First-principles data

According to r2SCAN, Al8 Be4 H1 Zr1 [I4/mmm] (spin-restricted) has a crystallographic density D_x of 3.12 g/cm³, an E_coh per atom of 3.65 eV per atom and a total density of states (TDOS) at E_F of 0.41 per eV per atom.
At the r2SCAN level, P3 Pr2 Pt4 [I-4m2] shows a crystallographic density D_x of 11.50 g/cm³, a formation energy with respect to competing phases of -18 meV/atom and a total density of states (TDOS) at E_F of 0.23 per eV per atom.
According to vdW-DF3-opt2, P2 Pt1 S6 [C2] has a crystallographic density D_x of 4.05 g/cm³ and a formation energy with respect to competing phases of 11 meV/atom.
At the rev-vdW-DF2 level, vacancy-ordered double perovskite Cs2TeBr6 [Fm-3m] shows a crystallographic density D_x of 4.48 g/cm³ and a formation energy with respect to competing phases of -116 meV/atom.
At the r2SCAN level, Ga1 Mg1 Ni2 [Fm-3m] shows a crystallographic density D_x of 7.01 g/cm³, an E_coh per atom of 3.77 eV per atom and a total density of states (TDOS) at E_F of 0.56 per eV per atom.
According to r2SCAN+rVV10, Ac1 I5 Mg1 [P2/m] has a crystallographic density D_x of 4.96 g/cm³, a formation energy with respect to competing phases of 90 meV/atom and an E_coh per atom of 3.33 eV per atom.
At the r2SCAN level, B1 Hf2 Pb2 [P-3m1] shows a crystallographic density D_x of 11.31 g/cm³, an E_coh per atom of 5.16 eV per atom and a total density of states (TDOS) at E_F of 0.712 per eV per atom.
At the r2SCAN level, Cs1 Na3 O4 Ti1 [Cmcm] shows a crystallographic density D_x of 3.57 g/cm³, a formation energy with respect to competing phases of 96 meV/atom and an E_coh per atom of 4.42 eV per atom.
At the r2SCAN level, N1 Sb1 Th1 Zn1 [P4/nmm] shows a crystallographic density D_x of 8.49 g/cm³, a formation energy with respect to competing phases of -69 meV/atom and an E_coh per atom of 4.87 eV per atom.
According to r2SCAN+rVV10, N2 O6 Pd1 [P21/c] has a crystallographic density D_x of 3.63 g/cm³, a formation energy with respect to competing phases of -32 meV/atom and an E_coh per atom of 3.81 eV per atom.
According to r2SCAN, K2 Mg1 O2 [Ibam] has a crystallographic density D_x of 2.65 g/cm³, a formation energy with respect to competing phases of 11 meV/atom and an E_coh per atom of 3.71 eV per atom.
At the r2SCAN level, Pa [I4/mmm] shows a crystallographic density D_x of 15.67 g/cm³, a formation energy with respect to competing phases of 1 meV/atom, an E_coh per atom of 6.37 eV per atom and a total density of states (TDOS) at E_F of 2.16 per eV per atom. Experiment gives it a density of 15.4 g/cm³ (bct) and a cohesive energy of 570 kJ/mol (body-centered tetragonal, enthalpy of vaporization at 298 K).
At the r2SCAN+rVV10 level, B1 Pt1 [P63/mmc] shows a crystallographic density D_x of 15.66 g/cm³, a formation energy with respect to competing phases of 268 meV/atom, an E_coh per atom of 6.15 eV per atom and a total density of states (TDOS) at E_F of 0.43 per eV per atom. As measured, B1 Pt1 (P63/mmc) has a density of 17.25 g/cm³ (hexagonal, theoretical density).
According to r2SCAN, As1 Na3 S4 [P-421c] has a crystallographic density D_x of 2.56 g/cm³, a formation energy with respect to competing phases of -31 meV/atom and an E_coh per atom of 3.17 eV per atom.
At the r2SCAN level, F4 Tl2 Zn1 [C2/m] shows a crystallographic density D_x of 8.01 g/cm³ and an E_coh per atom of 3.48 eV per atom.
At the r2SCAN level, Ti4NbTe4 [I4/m] shows a crystallographic density D_x of 6.68 g/cm³, a formation energy with respect to competing phases of -51 meV/atom, an E_coh per atom of 4.58 eV per atom and a total density of states (TDOS) at E_F of 0.63 per eV per atom.
According to r2SCAN, Ta4Si3As5 [P-42m] has a crystallographic density D_x of 9.99 g/cm³, a formation energy with respect to competing phases of 69 meV/atom, an E_coh per atom of 5.49 eV per atom and a total density of states (TDOS) at E_F of 0.24 per eV per atom.
At the r2SCAN level, F6 Ir1 Zn1 [R-3] shows a crystallographic density D_x of 6.20 g/cm³, a formation energy with respect to competing phases of -54 meV/atom and an E_coh per atom of 3.75 eV per atom.
At the r2SCAN+rVV10 level, KI [Fm-3m] shows a crystallographic density D_x of 3.21 g/cm³, a formation energy with respect to competing phases of -277 meV/atom and an E_coh per atom of 2.88 eV per atom. In experiments on KI (Fm-3m), the density is 3.13 g/cm³ (cubic, specific gravity) and the cohesive energy is 2.73 eV per atom (heats of formation).
According to r2SCAN, alpha-HfSb2 has a crystallographic density D_x of 9.61 g/cm³, a formation energy with respect to competing phases of -5 meV/atom, an E_coh per atom of 4.29 eV per atom and a total density of states (TDOS) at E_F of 0.16 per eV per atom.
According to r2SCAN, Mg1 O2 Rb2 [Ibam] has a crystallographic density D_x of 3.98 g/cm³, a formation energy with respect to competing phases of 3 meV/atom and an E_coh per atom of 3.60 eV per atom.
According to r2SCAN, Sr2CoO4 [I4/mmm] has a crystallographic density D_x of 5.55 g/cm³, a formation energy with respect to competing phases of 16 meV/atom, an E_coh per atom of 5.11 eV per atom and a total density of states (TDOS) at E_F of 0.19 per eV per atom.
According to r2SCAN+rVV10, Bi1 Na1 O2 [C2/c] has a crystallographic density D_x of 7.25 g/cm³, a formation energy with respect to competing phases of -34 meV/atom and an E_coh per atom of 3.87 eV per atom.
According to r2SCAN+rVV10, Y2GaTaO7 [Imma] has a crystallographic density D_x of 6.83 g/cm³, a formation energy with respect to competing phases of 54 meV/atom and an E_coh per atom of 6.96 eV per atom.
According to r2SCAN, Br1 Nb1 O5 W1 [P21] has a crystallographic density D_x of 5.35 g/cm³, a formation energy with respect to competing phases of 9 meV/atom and an E_coh per atom of 6.07 eV per atom.
According to r2SCAN, Pa4 Th1 [P4/nmm] has a crystallographic density D_x of 14.71 g/cm³, an E_coh per atom of 6.23 eV per atom and a total density of states (TDOS) at E_F of 2.065 per eV per atom.
At the r2SCAN level, Ni2 Si2 Sr1 [I4/mmm] shows a crystallographic density D_x of 5.19 g/cm³, a formation energy with respect to competing phases of 23 meV/atom, an E_coh per atom of 4.65 eV per atom and a total density of states (TDOS) at E_F of 0.57 per eV per atom.
According to r2SCAN, K2TaF7 [P21/c] has a crystallographic density D_x of 4.18 g/cm³, a formation energy with respect to competing phases of -32 meV/atom and an E_coh per atom of 5.05 eV per atom.
According to r2SCAN+rVV10, Al1 Li1 Te4 Zn2 [Pnma] has a crystallographic density D_x of 4.84 g/cm³, a formation energy with respect to competing phases of 53 meV/atom and an E_coh per atom of 2.97 eV per atom.
At the r2SCAN level, Ca1 Rh1 Si3 [I4mm] shows a crystallographic density D_x of 4.41 g/cm³, a formation energy with respect to competing phases of 11 meV/atom, an E_coh per atom of 4.95 eV per atom and a total density of states (TDOS) at E_F of 0.37 per eV per atom.
According to r2SCAN, La1 P1 Pd1 [P63/mmc] has a crystallographic density D_x of 7.24 g/cm³, a formation energy with respect to competing phases of -84 meV/atom, an E_coh per atom of 5.25 eV per atom and a total density of states (TDOS) at E_F of 0.16 per eV per atom.
At the r2SCAN level, Mg10Pd11Au2 [I4/mmm] shows a crystallographic density D_x of 8.25 g/cm³, a formation energy with respect to competing phases of 34 meV/atom, an E_coh per atom of 3.65 eV per atom and a total density of states (TDOS) at E_F of 0.32 per eV per atom.